optB88-vdW//rev-vdW-DF2 predicts that atomic Al adsorbed on Ir(111) (remark: the same calculation in rev-vdW-DF2 missed its lab check) has a formation energy relative to Al(s) of -1.30 eV.
HSE06 predicts that interstitial Cl in amorphous In-Zn oxide (In:Zn = 1:2) (at a site where it rests at charge -1 as a chloride ion, with Cl bonded to Zn at 2.60 Å, In at 2.64 Å, Zn at 2.69 Å, Zn at 2.77 Å, Fermi level at the conduction band minimum, against ½Cl2) (remark: a learned potential made the glass; not checked against measurements; one site in one model) has a formation energy in charge state -1 of -0.57 eV.
rev-vdW-DF2 gives atomic Al adsorbed on Al/Ni-terminated NiAl(110) precovered with 12.2 Al per nm² (in-plane cell area 1.64 nm²) (remark: this method missed its lab check on clean surfaces; the surface itself rearranges) a formation energy relative to Al(s) of -0.29 eV.
rev-vdW-DF2 gives MoF on F-precovered Mo(110) (3.6 F/nm²) (in-plane cell area 1.12 nm²) (remark: this method missed its lab check on clean surfaces) an E_form (ref. Mo(s), HF(g), H2(g)) of -0.35 eV and a ΔE_ads relative to the clean surface (positive = weaker adsorption) of -0.02 eV.
RPBE//rev-vdW-DF2 gives C2 adsorbed on Ru(0001) with a precoverage of 7.9 CO nm⁻² (in-plane cell area 1.02 nm²) (remark: the same calculation in rev-vdW-DF2 missed its lab check on clean surfaces) a formation energy relative to CH4(g) and H2(g) of 4.62 eV and a ΔE_ads relative to the clean surface (positive = weaker adsorption) of 1.03 eV.
r2SCAN+rVV10//rev-vdW-DF2 gives atomic O adsorbed on Al-terminated RuAl(100) precovered with 14.0 O per nm² (in-plane cell area 1.07 nm²) (remark: the same calculation in rev-vdW-DF2 missed its lab check on clean surfaces; the surface itself rearranges; the layer rearranges into a lower form than its reference; may include a further rebuilding of the surface) a formation energy relative to H2O(g) and H2(g) of -1.81 eV and a ΔE_ads relative to the clean surface (positive = weaker adsorption) of -0.86 eV.
r²SCAN gives the N-for-O substitution in amorphous In-Zn oxide with 2 In to every 1 Zn (E_F = E_C, relative to ½N2 and ½O2, O site with In neighbors at 2.13, 2.17, 2.18 and 2.24 Å in the pristine host) (remark: a learned potential made the glass; not checked against measurements, and a related check on crystals missed; a single hole may be bound too weakly; one site in one model) a formation energy in charge state 0 of 4.81 eV.
HSE06 gives H interstitial near the Si4O5N2–Si(001) interface (1.9 Å into the amorphous Si4O5N2 from interface 2, bonded to 1 N at charge +1, bonded to 1 Si at charge -1, Fermi level at the VBM of Si, against H2 molecules) (remark: one site in one model; its depth differs with its charge; not checked against measurements) a defect formation energy in charge state -1 of 1.95 eV.
HSE06 gives oxygen vacancy near the a-Al2O3/a-InGaZn4O7 interface (2.6 Å into a-InGaZn4O7 from interface 2, 3 In neighbors (E_F = E_VBM of a-InGaZn4O7, μ set by O2 molecules)) (remark: one site in one model; not converged with the cell's size; a lower structure may be missing; not checked against measurements) a defect formation energy in charge state +2 of -1.26 eV.
HSE06 (relaxed in HSE06) gives the O-site N dopant in amorphous InGaZnO (In/Ga/Zn = 3/1/2) (O site originally coordinated by Ga (1.80 Å) and two In (2.07, 2.24 Å), E_F at the CBM, referenced to ½N2 and ½O2) (remark: a learned potential made the glass; not checked against measurements, and a related check on crystals missed; one site in one model) a formation energy in charge state +1 of 4.76 eV, a formation energy in charge state 0 of 4.62 eV and a formation energy in charge state -1 of 4.06 eV.
HSE06 predicts that interstitial chlorine in low-density amorphous InGaZnO4 (4.75 g/cm³) (at a site hosting a chloride anion at q = -1, Cl coordinated to In (2.47 Å) and Zn (2.80 Å), E_F = E_C, ½Cl2 reference) (remark: a learned potential made the glass; not checked against measurements; one site in one model) has a formation energy in charge state -1 of -1.97 eV.
rev-vdW-DF2 predicts that Al/Ir-terminated IrAl(110) with adsorbed cyclo-CH2CH2CH2CH2CH (remark: this method missed its lab check) has a formation energy relative to CH4(g) and H2(g) of 3.57 eV.
optB88-vdW//rev-vdW-DF2 gives Mo(HN(CH3)2)N adsorbed on Mo/N-terminated β-Mo2N(001) (remark: the same calculation in rev-vdW-DF2 missed its lab check; the program warned about an electronic state) an energy of formation from Mo(s), CH4(g), NH3(g) and H2(g) of 1.25 eV.
optB88-vdW//rev-vdW-DF2 gives NH2 adsorbed on Rh(211) (remark: the same calculation in rev-vdW-DF2 missed its lab check) a formation energy relative to NH3(g) and H2(g) of -1.00 eV.
RPBE//rev-vdW-DF2 gives Ni(iPr-dad) adsorbed on Si-terminated NiSi2(111) (iPr-dad: 1,4-diisopropyl-1,4-diazabutadiene) (remark: the same calculation in rev-vdW-DF2 missed its lab check) an energy of formation from Ni(s), CH4(g), NH3(g) and H2(g) of 8.87 eV.
r2SCAN+rVV10//rev-vdW-DF2 gives Ni(CH2CHCH2)Cp adsorbed on Ni-terminated δ-Ni2Si(100) (axes b < a < c) (remark: the same calculation in rev-vdW-DF2 missed its lab check) a formation energy (against Ni(CH2CHCH2)Cp(g)) of -3.56 eV and an E_form (ref. Ni(s), CH4(g), H2(g)) of 7.34 eV.
HISS gives H interstitial near the Si3N4–Si(001) interface (0.5 Å into the Si from interface 1, bonded to 1 N at charge +1, bonded to 1 Si at charge -1, Fermi level at the VBM of Si, against H2 molecules) (remark: one site in one model; the H stays a proton, with its electrons on the stack's own atoms; not checked against measurements) a defect formation energy in charge state 0 of 0.74 eV.
r2SCAN+rVV10//rev-vdW-DF2 predicts that CH2C adsorbed on the N-terminated (10-11) surface of ε-TaN (remark: the same calculation in rev-vdW-DF2 missed its lab check) has a formation energy relative to CH4(g) and H2(g) of 1.58 eV.
r2SCAN+rVV10//rev-vdW-DF2 gives Al(N(CH3)2)2Cp adsorbed on Al/Rh-terminated RhAl(110) (remark: the same calculation in rev-vdW-DF2 missed its lab check; some starts fell apart, so it may be short-lived) a formation energy E_f with respect to Al(N(CH3)2)2Cp(g) of -3.36 eV and an energy of formation from Al(s), CH4(g), NH3(g) and H2(g) of 7.09 eV.
r2SCAN+rVV10//rev-vdW-DF2 predicts that SiI2OCH3 adsorbed on Si-terminated ZrSi2(021) (axes c < a < b) (remark: the same calculation in rev-vdW-DF2 missed its lab check) has a formation energy against CH4(g), H2O(g), SiH4(g), HI(g) and H2(g) of -2.83 eV.
RPBE//rev-vdW-DF2 gives CHCHCC on Cu(111) (remark: the same calculation in rev-vdW-DF2 missed its lab check) a formation energy relative to CH4(g) and H2(g) of 8.11 eV.
optB88-vdW//rev-vdW-DF2 predicts that CHCCH on the Ni/Si-terminated (111) surface of NiSi (remark: the same calculation in rev-vdW-DF2 missed its lab check) has a formation energy relative to CH4(g) and H2(g) of 3.29 eV.
DD-PBE0 gives F interstitial in amorphous In-Ga-Zn-O (In:Ga:Zn = 2:1:2) (site where it relaxes to a fluoride ion in the -1 charge state, d(F–Zn) = 2.18 Å, d(F–In) = 2.30, 2.45 Å, E_F = E_C, μ_F = ½E(F2)) (remark: a learned potential made the glass; not checked against measurements; one site in one model) a formation energy in charge state -1 of -3.34 eV.
HISS predicts that hydrogen interstitial near the heterointerface of an amorphous HfO2 film on amorphous InGaZnO4 (z = 5.2 Å into a-HfO2 (z = 0 at interface 1), nearest bonded atoms 1 O at q = +1 and 2 Hf at q = -1, ε_F = ε_VBM of a-InGaZnO4, μ set by molecular H2) (remark: one site in one model; not converged with the cell's size; not checked against measurements) has a defect formation energy in charge state -1 of 4.74 eV.